Computed values

PBE0-D3(BJ)//ωB97X-D3(BJ) run on e + AsH₂Br → H + AsHBr+ + 2e (dissociative ionization, gas phase) (remark: not checked against measurements) finished: thermochemical threshold energy at 0 K = 11.64 eV
PBEsol on rescaled r2SCAN geometries run on tungsten (W) [Im3̄m, #229], substrate-free layer, 0.46 nm thick, parallel to the (111) plane, 5-layer slab at 300 K, current in the [12̄1] direction (remark: not checked against measurements; very sensitive to the Fermi level) finished: ballistic conductance per width (Fermi level shifted by -0.2 eV) = 4.60 G₀/nm, ballistic conductance per width (Fermi level shifted by -0.1 eV) = 4.37 G₀/nm, ballistic conductance per width (Fermi level shifted by +0.1 eV) = 1.41 G₀/nm, ballistic conductance per width (Fermi level shifted by +0.2 eV) = 2.34 G₀/nm
RPBE//r2SCAN+rVV10 run on amorphous Al₂O₃ with 7.2 F/nm², reaction Al* + 3 F* + Zn(C2H5)2(g) → Al vacancy + AlF2(C2H5)(g) + ZnF(C2H5)(g) at a top Al atom (originally bonded to 2 O and 2 F), lateral cell area of 1.11 nm² (remark: r2SCAN+rVV10 missed its lab check on which materials etch; one patch of a glass that a learned potential made; the surface is metastable, as it has a lower form) finished: overall reaction energy per atom removed = 2.22 eV
PBEsol on rescaled r2SCAN geometries run on Ti2N [P42/mnm], H trapped at a vacancy of Ti (remark: not checked against measurements) finished: log10 of the vacancies per host atom needed to trap half of the H (100 °C) = -5.2, log10 of the vacancies per host atom needed to trap half of the H (400 °C) = -3.1, log10 of the vacancies per host atom needed to trap half of the H (800 °C) = -2.2